DFT results

Calculations on alpha-PbO2-type tin dioxide (+5.4% [010]/[100] shear strain) with r2SCAN+D3(BJ)-ATM yield a static relative permittivity of 11.9. In experiments on unstrained SnO2 (cassiterite, P42/mnm), the static permittivity is 14 (natural mineral grains).